First-principles data

## Sr2AgO4 (space group I4/mmm)
vdW-DF results
remark: doubtful
electronic density of states near the Fermi level (within about 0.2 eV): 0.287 states/eV per atom

## SnSiGe2 (space group Cm)
BLYP results
remark: doubtful: it includes the strain energy of another functional's geometry
E_form: 0.13 eV per atom